Simulation summary

A neutral indium-on-zinc antisite (In_Zn) in Co1 In1 Zn1 Zr1 (F-43m) (32-atom cell, from the pure elements) was studied in WC (remark: doubtful: it includes the strain energy of another functional's geometry), where its formation energy equals 0.98 eV.

A neutral vacant nitrogen site (Va_N) (site 1 of 3) in As1 In4 N3 (P3m1) (32-atom cell, from the pure elements) was studied in DFT-PBEsol, where its formation energy equals 1.07 eV.

A neutral vacant palladium site (Va_Pd) in C1 Pd1 Ta2 (R-3m) (28-atom cell, from the pure elements) was studied in PET-OMat-S (machine-learned potential), where its formation energy equals 2.43 eV.

A neutral vacant rhodium site (Va_Rh) in Ge1 Rh1 Si2 Sr1 (I4mm) (25-atom cell, from the pure elements) was studied in r²SCAN+rVV10, where its formation energy equals 3.15 eV.

Within DFT-HSE06, a neutral vacant germanium site (Va_Ge) (site 2 of 2) in Ge1 Sb1 Sc1 Te4 (P1) (28-atom cell, from the pure elements) (remark: doubtful: it includes the strain energy of another functional's geometry) is found to have a formation energy of 0.73 eV.

A neutral vanadium-on-niobium antisite in Mo5 Nb2 V5 (C2/m) (36-atom cell, from the pure elements) was studied in MACE-MPA-0 (machine-learned potential), where its formation energy equals -0.01 eV.

Within r²SCAN-L, neutral nitrogen in an interstitial position (N_i) in As1 Te3 Y4 (Cmmm) (32-atom cell, from the pure elements) (remark: doubtful: it includes the strain energy of another functional's geometry) is found to have a formation energy of -1.44 eV.

A neutral vacant zinc site (Va_Zn) (6-fold site) in Ca1 Zn2 (P6_3/mmc) (36-atom cell, Zn-rich) was studied in DFT-PBEsol, where its formation energy equals 1.56 eV.

Within DFT-PBEsol, neutral interstitial germanium (Ge_i) in Cu4 Ge1 P3 Sr2 (P-4m2) (40-atom cell, from the pure elements) is found to have a formation energy of 3.35 eV.

A neutral tin-on-selenium antisite (Sn_Se) (site 2 of 3) in Pb3 Se4 Sn1 (Pmn2_1) (32-atom cell, from the pure elements) was studied in BEEF-vdW (remark: doubtful: it includes the strain energy of another functional's geometry), where its formation energy equals 2.26 eV.

A neutral vacant rhodium site (Va_Rh) in Ba1 Ge2 Pd1 Rh1 (I-4m2) (25-atom cell, from the pure elements) was studied in PET-OMAD-S (machine-learned potential) (remark: doubtful: it relaxed to a cell whose proportions differ from the given one's by over 8%), where its formation energy equals 1.39 eV.

Within r²SCAN+rVV10, a neutral H interstitial in KNiAu3C6N6 (P312) (34-atom cell, from the pure elements) (remark: doubtful: it includes the strain energy of another functional's geometry) is found to have a formation energy of 1.35 eV.

A neutral selenium-on-sulfur antisite (Se_S) (site 1 of 6) in Cd4 Hg3 S6 Se1 (R3m) (42-atom cell, from the pure elements) was studied in BEEF-vdW (remark: doubtful: it includes the strain energy of another functional's geometry), where its formation energy equals 0.30 eV.

A neutral beryllium-on-zinc antisite (Be_Zn) (site 1 of 2) in Be1 Mg1 Te4 Zn2 (P3m1) (32-atom cell, from the pure elements) was studied in DFT-PBEsol, where its formation energy equals 0.22 eV.

A neutral germanium-on-niobium antisite (Ge_Nb) (6-fold site) in Ge2 Nb3 (P4/mbm) (30-atom cell, Ge-rich) was studied in r²SCAN+rVV10 (remark: doubtful: it includes the strain energy of another functional's geometry), where its formation energy equals 1.97 eV.

Within DFT-HSE06, a neutral Zn vacancy (site 3 of 5) in Sr2IrZn7 (P-4m2) (30-atom cell, from the pure elements) (remark: doubtful: it includes the strain energy of another functional's geometry) is found to have a formation energy of 0.97 eV.

A neutral vacant silicon site (Va_Si) in Mg1 O4 Si1 Zn1 (C2/m) (28-atom cell, from the pure elements) was studied in DFT-HSE06 (remark: doubtful: it includes the strain energy of another functional's geometry), where its formation energy equals 13.91 eV.

A neutral vacant bismuth site (Va_Bi) (site 1 of 2) in Bi2 O6 Sn1 Sr1 (R3) (30-atom cell, from the pure elements) was studied in MACE-MPA-0+D3(BJ) (machine-learned potential), where its formation energy equals 4.23 eV.

A neutral vacant magnesium site (Va_Mg) (site 5 of 5) in In1 Mg12 Sn3 (P4/mmm) (32-atom cell, from the pure elements) was studied in DFT-HSE06 (remark: doubtful: it includes the strain energy of another functional's geometry), where its formation energy equals 0.64 eV.

A neutral Ge vacancy (site 1 of 7) in Ge7Si2C3 (Cm) (36-atom cell, from the pure elements) was studied in DFT-PBEsol, where its formation energy equals 0.72 eV.

Within DFT-HSE06, a neutral vacant gold site (Va_Au) (next to 8 Al and 3 Au) in Al6 Au3 Co1 (P3m1) (40-atom cell, from the pure elements) (remark: doubtful: it includes the strain energy of another functional's geometry) is found to have a formation energy of 1.30 eV.

Within DFT-PBEsol, a neutral niobium-on-tantalum antisite (Nb_Ta) (site 2 of 2) in Nb2 P3 Ta1 (Cm) (48-atom cell, from the pure elements) (remark: doubtful: it relaxed to a cell whose proportions differ from the given one's by over 8%) is found to have a formation energy of -0.15 eV.

Within PET-OMat-S (machine-learned potential), a neutral Co-on-Ni antisite (site 1 of 3) in Co3Ni5 (P2/m) (32-atom cell, Ni-rich) is found to have a formation energy of 0.01 eV.

Within DFT-HSE06, a neutral rhodium-on-vanadium antisite (Rh_V) in Rh7 V1 (Fm-3m) (32-atom cell, Rh-rich) (remark: doubtful: it includes the strain energy of another functional's geometry) is found to have a formation energy of -0.25 eV.